Relaxed structures from a DFT study of the recoil ejection of AlF from the surface of AlN(0001), with NH2 on three in four of the top Al atoms and NH3 on the rest, then modified (NH2 replaced by F: 1.0 per nm²)

They can include metastable forms, forms that only their symmetry keeps from distorting, and reference structures, such as a clean host or a free molecule. Many lattices were held, and may come from another functional. Learned potentials proposed many of the starting structures, and made any amorphous part.

A slab (48 Al, 1 F, 34 H and 59 N atoms), relaxed in r2SCAN with the first 57 atoms held:
142
Lattice="10.7517 0 0 -5.3759 9.3113 0 0 0 25.5" pbc="T T F"
H 1.787 0.009 2
H -0.886 1.552 2
H 1.786 3.095 2
H 7.163 3.113 2
H 4.49 4.656 2
H 1.787 6.216 2
H 7.163 6.199 2
H -0.885 7.759 2
H 1.787 9.303 2
N 7.169 0.002 3.022
N 4.48 1.552 3.023
N 9.854 1.552 3.022
N 1.793 3.106 3.022
N 7.169 3.103 3.022
N -0.896 4.656 3.023
N 4.478 4.656 3.022
N -3.583 6.209 3.023
N 1.793 6.206 3.022
N -0.897 7.76 3.023
N 4.48 7.759 3.023
N -3.583 9.31 3.023
Al 3.621 0.063 3.587
Al 0.896 1.552 3.617
Al 6.199 1.552 3.587
Al 3.62 3.041 3.587
Al -1.755 3.167 3.587
Al 0.823 4.656 3.587
Al 6.272 4.656 3.617
Al -1.755 6.144 3.587
Al 3.62 6.271 3.587
Al 0.896 7.76 3.617
Al 6.199 7.759 3.587
Al 3.621 9.248 3.587
N 3.584 0 5.482
N 8.96 0 5.482
N 0.896 1.552 5.482
N 6.272 1.552 5.482
N -1.792 3.104 5.482
N 3.584 3.104 5.482
N 0.896 4.656 5.482
N 6.272 4.656 5.482
N -1.792 6.207 5.482
N 3.584 6.207 5.482
N -4.48 7.759 5.482
N 0.896 7.759 5.482
Al 1.792 0 6.07
Al 7.168 0 6.07
Al -0.896 1.552 6.07
Al 4.48 1.552 6.07
Al 1.792 3.104 6.07
Al 7.168 3.104 6.07
Al -0.896 4.656 6.07
Al 4.48 4.656 6.07
Al -3.584 6.207 6.07
Al 1.792 6.207 6.07
Al -0.896 7.759 6.07
Al 4.48 7.759 6.07
N 7.167 6.204 7.95
N 1.788 0.005 7.952
N -0.893 1.55 7.956
N 4.479 1.551 7.958
N 1.787 3.1 7.954
N 7.167 3.107 7.957
N -0.894 4.656 7.961
N 4.483 4.655 7.95
N 1.793 6.213 7.956
N -0.888 7.758 7.953
N 4.478 7.759 7.962
N 1.789 9.309 7.956
Al 8.955 0.004 8.571
Al 0.894 1.552 8.586
Al 6.272 1.55 8.561
Al -1.789 3.1 8.561
Al 3.579 3.108 8.559
Al 0.904 4.659 8.566
Al 6.269 4.659 8.573
Al -1.794 6.212 8.562
Al 3.584 6.201 8.568
Al -4.474 7.758 8.561
Al 0.899 7.76 8.59
Al -1.796 9.304 8.559
N 3.577 3.107 10.438
N -1.795 6.211 10.444
N -4.47 7.752 10.441
N -1.796 9.302 10.438
N 8.95 0.001 10.458
N 0.89 1.552 10.468
N 6.267 1.561 10.451
N -1.791 3.103 10.453
N 0.905 4.667 10.451
N 6.27 4.653 10.454
N 3.593 6.197 10.455
N 0.901 7.764 10.474
Al 4.463 1.55 10.979
Al 7.168 3.11 11.013
Al -0.892 4.662 10.984
Al 4.49 7.759 10.983
Al 7.157 0.009 11.094
Al 9.855 1.545 11.095
Al 1.784 3.104 11.077
Al 4.482 4.647 11.082
Al 1.805 6.22 11.088
Al 7.168 6.199 11.083
Al -0.896 7.756 11.077
Al -3.584 9.309 11.074
F 7.162 3.109 12.738
N 1.842 0.033 12.937
N 7.002 0.147 12.936
N 4.375 1.528 12.915
N 9.895 1.466 12.949
N 1.705 3.153 12.94
N 4.491 4.52 12.936
N -0.813 4.683 12.926
N 7.149 6.217 12.941
N 1.931 6.343 12.942
N -0.852 7.674 12.94
N 4.504 7.771 12.919
H 3.505 1.013 13.178
H 0.069 4.194 13.201
H -0.791 5.681 13.22
H 3.623 7.306 13.223
H 5.343 7.262 13.248
H -0.061 8.245 13.25
H 4.534 8.758 13.235
H 0.983 0.454 13.294
H 5.201 1.031 13.278
H 7.2 1.067 13.321
H 4.335 2.494 13.271
H 2.539 3.623 13.298
H -1.616 4.215 13.348
H 5.383 4.246 13.338
H -3.547 8.404 13.335
H 9 1.566 13.417
H -0.224 2.124 13.397
H 1.752 2.227 13.361
H 6.885 5.34 13.376
H 2.061 5.458 13.426
H -2.734 6.497 13.388
H 1.1 6.747 13.37
H -1.649 8.104 13.404
H 4.135 5.277 13.508
H 2.059 8.764 13.536
